Computed values

Ga2InB3N6 (space group R3), at 3 GPa
functional: rev-vdW-DF2
volume: 11.0 Å³/atom